Calculations on VCaO2 (C2/m) with LDA (remark: doubtful: it includes the strain energy of another functional's geometry) yield a formation energy from the elements of -2.61 eV per atom.
With HSE06, we obtain for TaNa2CsSe3O (Cm) (at 1 GPa) a maximum distance from O to its first-shell neighbors of 1.783 Å and a volume change of -5.961 %.